DFT results

Within DFT-PBEsol, Cd_Ag in AgCuIn4 in I422 (1-in-4 replacement) is found to have a density of states within about 0.4 eV of the Fermi level of 0.366 states/eV per atom.
A (111) slab of CaF2-type FeSi2 (15.6 Å thick layer) was studied in RPBE (remark: doubtful: it includes the strain energy of another functional's geometry), where its surface energy equals 1.25 J/m2.
Within DFT-r2SCAN, Al4As3N in Pm-3m (remark: doubtful) is found to have a density of states within about 0.4 eV of the Fermi level of 0.244 states/eV per atom.
A (110) film of InN (about 8 Å thick, with Ga for the outermost In) was studied in DFT-PBE, where its density of states within about 0.2 eV of the Fermi level equals 0.282 states/eV per atom.
Within RPBE, Vac_Zr⁰ in Li2ZrTeO6 in R3 (40-atom simulation cell, with respect to the elemental phases) (remark: doubtful: it includes the strain energy of another functional's geometry) is found to have a formation energy of 15.12 eV.
Within DFT-PBEsol, Vac_N⁰ (next to 2 Ta and 4 Ti) in TiTa2Nb2N5 in I4/mmm (50-atom simulation cell, with respect to the elemental phases) is found to have a formation energy of 2.32 eV.
NbRu3Al2 in Cmmm was studied in DFT-PBEsol, where its density of states within about 0.4 eV of the Fermi level equals 0.395 states/eV per atom.
A (010) slab of Ta2NbN3 in Amm2 (5.9 Å thick layer) was studied in DFT-PBEsol, where its mean distance to the nearest neighbour equals 2.103 Å, its distance between the film's outermost nuclei equals 4.233 Å and its shortest distance between two atoms equals 2.035 Å.
Within DFT-PBEsol, ZnSnPAs in R3m (remark: doubtful: it includes the strain energy of another functional's geometry) is found to have a formation energy of -0.09 eV/atom.
Within DFT-r2SCAN, SrCu2N2 in P2/m is found to have a volume of 14.0 Å³/atom.
Within DFT-PBE, Vac_Te⁰ (next to 2 Sn and 1 Zr) in a sheet of ZrSnTe4 (36-atom simulation cell, with respect to the elemental phases) is found to have a formation energy of 0.31 eV.
N_C (6-fold site) in Ti4C3 in R-3m (1-in-12 replacement) was studied in DFT-PBE, where its density of states within about 0.4 eV of the Fermi level equals 0.602 states/eV per atom.